Formula & Symmetry & Functional & net magnetization [μ_B/atom] \\
\hline
CuPS & Pnma, #62 & rev-vdW-DF2 & 0.00 \\
AlC2Nb2Zr & P63/mmc, #194 & r2SCAN & 0.00 \\